DFT results

- monoclinic AgGeSiTe4 (P2/c): r²SCAN+rVV10 formation energy per atom -0.1 eV/atom
- OsSb2O7 (Cc): r²SCAN+rVV10 formation energy per atom -1.4 eV/atom
- triclinic K2ReCl2F4 (P-1): r2SCAN meta-GGA formation energy per atom -2.4 eV/atom
- Li4Mn8Fe3AlO16 (P-4m2): HSE06 hybrid DFT formation energy per atom -2.0 eV/atom
- triclinic Al2Ti3O5 (P-1): r²SCAN+U formation energy per atom -2.6 eV/atom
- triclinic Y2Zr2O7 (P1): r2SCAN meta-GGA formation energy per atom -3.8 eV/atom [measured: Y2Zr2O7 (Fm-3m): formation enthalpy -985.18 kcal/mol (298 K)]
- Ba2NiPdO4 (P21/m): r2SCAN meta-GGA formation energy per atom -1.9 eV/atom
- trigonal GaNbWS5 (P3): r²SCAN+rVV10 formation energy per atom -1.0 eV/atom
- tetragonal SrSnO (P4/mmm): r2SCAN meta-GGA formation energy per atom -1.7 eV/atom
- monoclinic Mg2(SO4)S (P21/c): r²SCAN+rVV10 formation energy per atom -2.0 eV/atom
- cubic Cs2Hg3Sn2 (I213): r2SCAN meta-GGA formation energy per atom -0.2 eV/atom
- LaPd2O4 (I41/a): r2SCAN meta-GGA formation energy per atom -1.8 eV/atom